gaseous HfCl3(dmp)⁺, doublet, cation of: trichloro(3-dimethylaminopropyl)hafnium by ωB97X-D3(BJ) => angle between the Hf–C and Hf–N bonds 73 deg, min ∠Cl-Hf-Cl 103 deg, largest Cl–Hf–Cl bond angle 119 deg, narrowest Cl–Hf–N angle 95 deg, θ_max(Cl–Hf–N) 120 deg